WF5 (space group C2/c) (+2.4% biaxial strain in the (001) plane) was studied in rVV10, where its density of states within about 0.4 eV of the Fermi energy equals 0.586 states/eV per atom, its strain energy per atom equals 1.516 meV per atom and its average in-plane normal stress (+ tensile, − compressive) equals 0.680 GPa.
Within AM05, HfMoGaC (space group P-3m1) is found to have a calculated electronic band gap of 0.00 eV.
Within PBEsol+D3(BJ), wurtz-stannite Ag$_{2}$CdSiS$_{4}$ (shear strain of +3.6% between the [010] and [100] directions) is found to have a strain energy per atom of 0.792 meV per atom and a tangential stress of 0.340 GPa.
Si$_{5}$CGe$_{4}$ (space group R3m) (uniaxially strained by -1% along [0001]) was studied in GGA-PBEsol (remark: without LO-TO splitting), where its maximum zone-center phonon frequency (no LO-TO splitting) equals 742 cm⁻¹.
Within r²SCAN, Rb3K3OS2 (space group Fmm2) is found to have a wavenumber of the lowest-lying optical phonon at the Brillouin zone centre (negative if imaginary) of -45.07 cm⁻¹, an average high-frequency dielectric constant of 3.543 and a static refractive index n(0) averaged over directions of 1.882.
TiAlGe (space group P-62m) was studied in r²SCAN, where its crystallographic density D$_{x}$ equals 5.182 g/cm³, its average nearest-neighbour interatomic distance equals 2.545 Å, its lattice parameter along the a axis equals 6.717 Å, its unit-cell edge length c equals 3.629 Å and its mean distance between the titanium site and the 11 closest atoms equals 2.845 Å.
Ti6N (space group Cmmm) was studied in MS-PBEl, where its V/N equals 15.3 Å3/atom.
Within DFT-LDA, Ca$_{2}$ZnNi$_{2}$ (space group Immm) is found to have a calculated electronic band gap of 0.00 eV.
Mn$_{3}$V$_{2}$O$_{8}$ (space group P-1) was studied in PBE0, where its net magnetic moment μ equals 1.15 Bohr magnetons per atom.
Within GGA-PBEsol, Mn2GeSiAs4 (space group I-4) (remark: not the ground state) is found to have a net magnetic moment μ of 1.01 Bohr magnetons per atom.
Hg$_{3}$As$_{2}$I$_{2}$ (space group P-1) was studied in HSE06+D3(BJ), where its E$_{form}$ equals -0.24 eV atom⁻¹.
Within OFR2, Al$_{4}$P$_{3}$As (space group R3m) is found to have a V/N of 20.9 Å3/atom.